Computed values

1. near-interface N dangling-bond defect (N bonded to two Si) with additional H in Si₃N₄/Si(001), 4.2 Å deep in a-Si₃N₄, measured from interface 2: DFT-r2SCAN (remark: one site in one model; this method missed its lab check) length of the N-H bond, charge 0 1.020 Å, harmonic wavenumber of the N-H stretching vibration for charge state 0 3436 cm⁻¹, anharmonic N–H stretching frequency, charge state 0 3279 cm⁻¹, harmonic N-D bond-stretching wavenumber, charge state q = 0 2510 cm⁻¹, anharmonic N-deuterium stretching vibrational frequency in the 0 charge state 2427 cm⁻¹